At the r2SCAN level, V2ZnO6 (space group P-1, No. 2) (T = 600 K) shows a median free path of the heat carriers of 7.2 nm, a median group speed of heat-conducting phonon modes of 3.1 km/s and a κ-weighted median phonon relaxation time of 2.3 ps.
According to r2SCAN+U, MnZrSnO6 (space group P42nm) (at 300 K) has a median free path of the heat carriers of 50 nm, a median group speed of heat-conducting phonon modes of 3.8 km/s and a κ-weighted median phonon relaxation time of 12 ps.
At the r2SCAN+U level, CrLaO3 (space group R-3c, No. 167) (T = 600 K) shows a median free path of the heat carriers of 1.3 nm, a median group speed of heat-conducting phonon modes of 2.6 km/s and a κ-weighted median phonon relaxation time of 0.55 ps.
According to r2SCAN, AlFeLa3S7 (space group P6_3, No. 173) (T = 300 K) has a median free path of the heat carriers of 22 nm, a median group speed of heat-conducting phonon modes of 2.4 km/s and a κ-weighted median phonon relaxation time of 6.8 ps.
At the r2SCAN level, La3ONSe2 (space group C2/m, No. 12) (T = 300 K) shows a median free path of the heat carriers of 22 nm, a median group speed of heat-conducting phonon modes of 2.1 km/s and a κ-weighted median phonon relaxation time of 9.9 ps.
According to r2SCAN, AlSrON (space group Pca2_1, No. 29) (T = 300 K) has a median free path of the heat carriers of 9.5 nm, a median group speed of heat-conducting phonon modes of 2.9 km/s and a κ-weighted median phonon relaxation time of 3.9 ps.
According to r2SCAN+U+rVV10, Ti2CsCl7 (space group P2/c, No. 13) (T = 600 K) has a median free path of the heat carriers of 5.8 nm, a median group speed of heat-conducting phonon modes of 1.8 km/s and a κ-weighted median phonon relaxation time of 3.3 ps.
At the r2SCAN level, Cu2Sr4O7 (space group P2_1/c, No. 14) (T = 600 K) shows a median free path of the heat carriers of 15 nm, a median group speed of heat-conducting phonon modes of 3.2 km/s and a κ-weighted median phonon relaxation time of 4.1 ps.
At the r2SCAN level, GdCuO2 (space group R-3m) (at 300 K) shows a median free path of the heat carriers of 150 nm, a median group speed of heat-conducting phonon modes of 2.8 km/s and a κ-weighted median phonon relaxation time of 46 ps.
At the r2SCAN level, Sr10MgRu4O20 (space group I4/m) (at 600 K) shows a median free path of the heat carriers of 15 nm, a median group speed of heat-conducting phonon modes of 3.4 km/s and a κ-weighted median phonon relaxation time of 4.4 ps.
At the r2SCAN level, Zn2GeSiN4 (space group I-4) (at 600 K) shows a median free path of the heat carriers of 150 nm, a median group speed of heat-conducting phonon modes of 4.5 km/s and a κ-weighted median phonon relaxation time of 33 ps.
At the r2SCAN+rVV10 level, Ga2Se2S (space group I4_1md, No. 109) (T = 600 K) shows a median free path of the heat carriers of 22 nm, a median group speed of heat-conducting phonon modes of 2.0 km/s and a κ-weighted median phonon relaxation time of 9.2 ps.
According to r2SCAN+U, Pd3NiCaO8 (space group R-3m, No. 166) (T = 300 K) has a median free path of the heat carriers of 80 nm, a median group speed of heat-conducting phonon modes of 3.7 km/s and a κ-weighted median phonon relaxation time of 19 ps.
At the r2SCAN level, GaSnO4B (space group Pnma, No. 62) (T = 300 K) shows a median free path of the heat carriers of 56 nm, a median group speed of heat-conducting phonon modes of 3.0 km/s and a κ-weighted median phonon relaxation time of 19 ps.
At the r2SCAN level, RuRhSr2O6 (space group R-3, No. 148) (T = 300 K) shows a median free path of the heat carriers of 2.0 nm, a median group speed of heat-conducting phonon modes of 2.6 km/s and a κ-weighted median phonon relaxation time of 0.95 ps.
At the r2SCAN+U level, NiMg2O3 (space group Immm, No. 71) (T = 300 K) shows a median free path of the heat carriers of 160 nm, a median group speed of heat-conducting phonon modes of 5.1 km/s and a κ-weighted median phonon relaxation time of 29 ps.
At the r2SCAN+rVV10 level, WMoTeSe3 (space group P-6m2) (at 300 K) shows a median free path of the heat carriers of 120 nm, a median group speed of heat-conducting phonon modes of 2.5 km/s and a κ-weighted median phonon relaxation time of 44 ps.
According to r2SCAN, ScErS3 (space group Pnma, No. 62) (T = 600 K) has a median free path of the heat carriers of 3.5 nm, a median group speed of heat-conducting phonon modes of 2.0 km/s and a κ-weighted median phonon relaxation time of 2.2 ps.
At the r2SCAN level, Ti8CN7 (space group Fm-3m, No. 225) (T = 300 K) shows a median free path of the heat carriers of 240 nm, a median group speed of heat-conducting phonon modes of 5.7 km/s and a κ-weighted median phonon relaxation time of 30 ps.
At the r2SCAN level, BiGaCrO6 (space group P42nm) (at 300 K) shows a median free path of the heat carriers of 35 nm, a median group speed of heat-conducting phonon modes of 3.0 km/s and a κ-weighted median phonon relaxation time of 9.4 ps.
At the r2SCAN level, Hf2ZrNi4Sb4 (space group I-42m) (at 600 K) shows a median free path of the heat carriers of 43 nm, a median group speed of heat-conducting phonon modes of 2.6 km/s and a κ-weighted median phonon relaxation time of 12 ps.
According to r2SCAN, Ca3(SeO4)(TeO3)2 (space group P21) (at 300 K) has a median free path of the heat carriers of 7.0 nm, a median group speed of heat-conducting phonon modes of 2.2 km/s and a κ-weighted median phonon relaxation time of 2.9 ps.
At the r2SCAN+U+rVV10 level, VBr3 (space group P-1, No. 2) (T = 300 K) shows a median free path of the heat carriers of 17 nm, a median group speed of heat-conducting phonon modes of 1.7 km/s and a κ-weighted median phonon relaxation time of 8.9 ps.
At the r2SCAN+rVV10 level, Ga2MgTe4 (space group P-42m, No. 111) (T = 600 K) shows a median free path of the heat carriers of 26 nm, a median group speed of heat-conducting phonon modes of 1.6 km/s and a κ-weighted median phonon relaxation time of 15 ps.
According to r2SCAN, half-Heusler SnAuEr (T = 600 K) has a median free path of the heat carriers of 24 nm, a median group speed of heat-conducting phonon modes of 1.9 km/s and a κ-weighted median phonon relaxation time of 12 ps.
According to r2SCAN+rVV10, ordered Mg0.5Zn0.5Te (space group Pmn2_1, No. 31) (T = 300 K) has a median free path of the heat carriers of 180 nm, a median group speed of heat-conducting phonon modes of 1.8 km/s and a κ-weighted median phonon relaxation time of 100 ps.
At the r2SCAN+rVV10 level, UCr2Cs2Se6 (space group C2/m, No. 12) (T = 300 K) shows a median free path of the heat carriers of 18 nm, a median group speed of heat-conducting phonon modes of 1.7 km/s and a κ-weighted median phonon relaxation time of 10 ps.
At the r2SCAN+rVV10 level, TaAg3S4 (space group P-43m, No. 215) (T = 300 K) shows a median free path of the heat carriers of 60 nm, a median group speed of heat-conducting phonon modes of 1.6 km/s and a κ-weighted median phonon relaxation time of 37 ps.
According to r2SCAN+U, NiCO3 (space group R-3c) (at 600 K) has a median free path of the heat carriers of 11 nm, a median group speed of heat-conducting phonon modes of 3.8 km/s and a κ-weighted median phonon relaxation time of 2.6 ps.
At the r2SCAN level, Y2BaSi2O7F2 (space group P-1, No. 2) (T = 600 K) shows a median free path of the heat carriers of 16 nm, a median group speed of heat-conducting phonon modes of 3.1 km/s and a κ-weighted median phonon relaxation time of 5.1 ps.
According to r2SCAN, AgAsTeO6 (space group P-31c, No. 163) (T = 600 K) has a median free path of the heat carriers of 3.5 nm, a median group speed of heat-conducting phonon modes of 2.4 km/s and a κ-weighted median phonon relaxation time of 1.2 ps.
According to r2SCAN, Ga4SiO8 (space group C2/m) (at 300 K) has a median free path of the heat carriers of 38 nm, a median group speed of heat-conducting phonon modes of 3.7 km/s and a κ-weighted median phonon relaxation time of 9.5 ps.